DFT results

Compound & Symmetry & System & Functional & Energy of substitution [eV] \\
\hline
Co2Al5 & P63/mmc & Pb incorporated on the Co sublattice (12-fold site), 1 in 8 & SevenNet-0 (machine-learned potential) & 3.4 \\